Computed values

Calculations on a neutral Ir-on-Ti antisite defect (IrTi) in TiIrAl₃ (space group Pm3̄m, #221) (30-atom host supercell) with v2-sregTM yield a N(E) within ~0.4 eV of E_F of 0.637 states/eV per atom, a spin polarisation of the electronic states near the Fermi level of 8.78 %, a total magnetic moment per cell of 2.657 μ_B and a max. atomic spin moment m_s of 0.583 μ_B.

With DFT-r2SCAN, we obtain for Cd substituting for In (site 2 of 2) in InGaSb2 (space group R3m) (1 in 8) a N(E) within ~0.4 eV of E_F of 0.146 states/eV per atom.

Calculations on a Sb-for-Sn substitution (SbSn) (site 2 of 2) in Ti₂Sn₃Se₁₀ (space group P1̄, #2) (1 out of 6) with HSE06+D3(BJ) yield a N(E) within ~0.4 eV of E_F of 0.252 states/eV per atom.

With BLYP, we obtain for a Pt-for-Ni substitution (PtNi) in Li₂NiCuO₄ (space group P2/m, #10) (1 out of 4) a N(E) within ~0.4 eV of E_F of 0.196 states/eV per atom.

Calculations on Pt substituting for Ir (site 1 of 3) in MgSc6Ir5 (space group C2/m) (1 in 10) with DFT-r2SCAN yield a N(E) within ~0.4 eV of E_F of 0.335 states/eV per atom.

Calculations on a Rh-for-Au substitution (RhAu) in L12 Au₃Cu (1 out of 24) with HISS yield a N(E) within ~0.4 eV of E_F of 0.201 states/eV per atom.

Calculations on the neutral Ga vacancy (VGa) (8-fold site) in BaGa₃Al₄ (space group P4/mmm, #123) (32-atom host supercell) with DFT-r2SCAN (remark: doubtful) yield a N(E) within ~0.4 eV of E_F of 0.233 states/eV per atom.

With DFT-HSE06, we obtain for an Au-for-Rh substitution (AuRh) in CrFe₄Rh (space group F4̄3m, #216) (1 out of 4) a N(E) within ~0.4 eV of E_F of 0.418 states/eV per atom, a spin polarisation of the electronic states near the Fermi level of -28.47 % and a max. atomic spin moment m_s of 3.709 μ_B.